{"compound": "fluorinated monoclinic HfO2(001), with 7.6 bridging F per nm²", "system": "Mo atom (bonded to 6 C) of intact adsorbed Mo(CO)6, coverage 0.95 per nm²", "method": "PBEsol ΔSCF on r2SCAN+rVV10 geometries", "remark": "its lab check passed, but had no case like this; one of several forms of this termination; the surface is metastable, as it has a lower form; its calibration, in a metal, may not carry over; less sure for a transition metal in a compound", "BE(Mo 3d5/2) relative to E_vac of the surface prior to adsorption (single-line experimental calibration) [eV]": 234.84}
{"compound": "CH3CH2I* → CH2CH2I* + H* on Mo(110) precovered with 5.3 Br/nm²", "system": "simulation cell of 1.12 nm² in the surface plane", "method": "harmonic transition-state theory on RPBE//rev-vdW-DF2", "remark": "the layer rearranges into a higher form than its reference, and a lower one may exist; any barrier to entering the layer is left out; the saddle is mainly another motion than the bond's breaking; further bonds break past the saddle", "common logarithm of the reaction probability per surface collision from the gas phase at 300 °C, layer blocking not included": -10.7}
{"compound": "amorphous In-Ga oxide (In:Ga = 3:1)", "system": "O atom (neighbours Ga at 1.87 Å (which has 4 O), In at 2.19 Å (6 O), In at 2.33 Å (6 O), In at 2.46 Å (7 O)), defect-free, quenched sample 7", "method": "r2SCAN ΔSCF", "remark": "not checked against measurements; a learned potential made the glass", "ΔEB(O 1s) with respect to the pristine-film O average [eV]": 0.01}
{"compound": "Si-O bond-breaking step in wet etching of Ga silicate by aqueous OH⁻ (cluster model SiF3-OGa(OH)2(H2O))", "system": "3 extra explicit H2O, [etchant] = 1 M, associative alternative to the lowest pathway found", "method": "PBE0-D3(BJ)/SMD//B3LYP-D4", "remark": "this method missed its lab check; the metal has fewer neighbors than in many solids, so may react far more easily than its film; the metal may hold too few waters; forms with a further bridge, which can be much lower, were left out", "activation free energy at 25 °C (largest rise from the reactants or any earlier minimum) [kJ/mol]": 38.0}
{"compound": "diffusion of subsurface N toward the stepped Ir(211) surface", "system": "least tightly bound of 4 adsorbed N per cell (5.5 per nm²), returning to its most stable surface site from its most stable site up to 2.15 Å below, with the others kept on the surface", "method": "BEEF-vdW + harmonic transition-state theory on rescaled rev-vdW-DF2 geometries and vibrations", "remark": "not checked against measurements", "lg(k/s⁻¹) at 200 °C": 9.5, "lg(k/s⁻¹) at 300 °C": 10.1, "lg(k/s⁻¹) at 400 °C": 10.6}
{"compound": "WZ AlN(0001) between (0001)-oriented ruthenium plates with no voltage across them", "system": "8 cation planes thick, hcp Ru strained to fit the film, abrupt single-domain model, with 1/3 N added for each outermost cation at its top interface", "method": "RPBE on r2SCAN+rVV10 geometries", "remark": "not checked against measurements; such voltages were far off in lab checks, mostly with the wrong sign", "built-in bias from the top-minus-bottom electron barrier difference at zero electric displacement [V]": -0.37}
{"compound": "iodine adatom on the (0001) face of ruthenium with a pre-existing C5H5 adlayer of 1.9 rings per nm²", "system": "simulation cell of 1.59 nm² in the surface plane", "method": "rev-vdW-DF2", "smallest bond length between I of the adsorbate and Ru of the surface [Å]": 2.75}
{"compound": "the aqueous cleavage of the Al-N bond of Al(NH2)2(NH3)-NHAl(NH2)2(NH3) (a cluster model of AlN) by acid hydrolysis with H3O⁺", "system": "3 further explicit waters, etchant at 1 mol/L, hydrolysis", "method": "PBE0-D3(BJ)/SMD//B3LYP-D4", "remark": "this method missed its lab check; the metal has fewer neighbors than in many solids, so may react far more easily than its film; the metal may hold too few waters; ωB97M-V's barriers on metals are below measured ones; forms with a further bridge, which can be much lower, were left out", "activation free energy at 25 °C (largest rise from the reactants or any earlier minimum) [kJ/mol]": 52.5, "log10 of the Eyring rate constant per bond (s⁻¹) at 25 °C and 1 M etchant": 3.6}
{"compound": "GaN", "system": "defect pair of an interstitial F atom and an As dopant on a N site, charge 0, spin 1/2, about Cs symmetry, nucleus: Ga with 4 N at 1.97 to 2.01 Å and 1 F at 2.04 Å, 3.79 Å from the atom with the most spin, mean of 2 alike", "method": "r2SCAN on HSE06 geometries", "remark": "this charge is never the stable one", "nuclear quadrupole coupling constant (NQCC) of gallium-69 [MHz]": -5.59, "atomic spin population (Voronoi partitioning) [electrons]": -0.001}
{"compound": "cubic GaAs", "space_group": "F-43m", "system": "uniaxial tension along [100] superimposed on a constant hydrostatic pressure of 8 GPa, other stress components relaxed, stress and strain relative to the hydrostatic state", "method": "DFT-r2SCAN", "remark": "past the first instability in r2SCAN", "true tensile stress σ at ε = 25% [GPa]": 24.8}
{"compound": "a-HfSiO4", "system": "reaction Si-O + HCl → Si-Cl + H-O of one molecule with one Si-O bond, one representative site, d(Si–O) = 1.62 Å, ∠Si–O–Si = 138°, attacked Si bound to 4 O, leaving O to 2 Si", "method": "rev-vdW-DF2 on r2SCAN+rVV10 geometries", "remark": "not checked against measurements; a learned potential made the glass; other bonds change too; the search is unsure in glasses with a metal", "reactant complex energy with respect to the isolated molecule and the empty glass [eV]": 0.96}
{"compound": "amorphous indium gallium zinc oxide with an atomic ratio of In:Ga:Zn = 1:2:1", "system": "36 Ga atoms, pristine structure from quench run 6", "method": "r2SCAN with semicore states", "remark": "such values missed their lab check; a learned potential made the glass", "site-averaged absolute value of C_Q for ⁷¹Ga (all Ga sites) [MHz]": 19.2, "mean absolute ⁷¹Ga quadrupolar coupling constant C_Q over the 30 sites coordinated by 4 O atoms [MHz]": 19.4, "mean absolute ⁷¹Ga quadrupolar coupling constant C_Q over the 6 sites coordinated by 5 O atoms [MHz]": 18.2}
{"compound": "bare wurtzite ZnO(10-10)", "system": "F atom (in F5Mo; bonded to Mo, and to Zn of the surface; F-Mo 2.09 Å, F-surface Zn 1.94 Å) of reacted MoF6 (split into F5MoO (with O from the slab, on Zn) and F (on Zn)), coverage 0.75 per nm²", "method": "HSE06 ΔSCF on r2SCAN+rVV10 geometries", "remark": "its lab check passed, but had no case like this; other products may be lower", "BE(F 1s) relative to E_vac of the surface prior to adsorption (single-line experimental calibration) [eV]": 689.70}
{"compound": "monoclinic YAl3N4", "space_group": "Cm", "system": "Be dopant on an Y site, ordered alloy", "method": "r2SCAN with HSE06 band edges", "remark": "a charge may not be stable; the host's gap may be too narrow; this method missed its lab check", "trap level Et − Ev (0/+) [eV]": 1.49, "trap depth Ec − Et (0/+) [eV]": 2.22, "trap level Et − Ev (-/0) [eV]": 1.58, "trap depth Ec − Et (-/0) [eV]": 2.13}
{"compound": "clean rutile SnO2 (110) surface", "system": "ordered monolayer of the sulfonic acid C10H5F17O3S (R-SO3H → RSO3* + H*, R = 1H,1H,2H,2H-perfluorodecyl, H* on a surface anion), grafting density 2.33 molecules/nm², 1 per simulation cell", "method": "rev-vdW-DF2", "remark": "this kind of calculation missed its lab check; sensitive to the slab's thickness", "monolayer thickness (top atom of the uncoated surface to top atom of the molecules, excluding H) [Å]": 10.0}
{"compound": "substrate-free HfO2 film 6 cation layers thick, cut parallel to the (111) plane of the monoclinic P21/c crystal", "system": "bare, 1 Ti substituting Hf per 49 Å² of cell area, dopants in the subsurface cation layer", "method": "r2SCAN on r2SCAN+rVV10 geometries", "remark": "not checked against measurements", "dopant solution energy (rutile TiO2 consumed, monoclinic HfO2 formed) [eV per Ti]": 0.163, "doping-induced change in the vacuum level difference (dopant-side surface minus opposite surface) [eV]": 0.13}